Simulation summary

At the r²SCAN+rVV10 level, the reaction Si-C + CH3OH → Si-OCH3 + H-C of one molecule with one Si-C bond in silicon oxycarbide (amorphous, 9 at% C, 0 at% H, model formula Si₄₂C₁₀O₆₄) (at one 2.05 Å bond picked for a low transition state, with the attacked Si bonded to 2 O and 2 C, and the leaving C to 4 Si at angles of 100°, 101° and 113° to the bond, in the product) (remark: the glass is a bond-switching model) shows a q_Bader(attacked Si) of 3.12 e, a leaving C Bader charge of -2.13 e, a Bader charge q of the O from the incoming molecule of -1.38 e and an atoms-in-molecules (AIM) net charge of the transferred hydrogen of 0.05 e.